Calculated properties

* Tm₂Te₅ (thulium telluride) (space group Cmcm, no. 63), (010) face: r2SCAN+rVV10 work function 4.92 eV